{"compound": "ordered Mg0.5Zn0.5S0.5Se0.5", "space_group": "Pmm2, orthorhombic", "system": "biaxial ε∥ = +0.8%, (010) plane", "method": "PET-OMat-S (machine-learned potential)", "E(ε) − E(0) [meV per atom]": 0.960, "mean biaxial stress (tension positive) [GPa]": 0.800}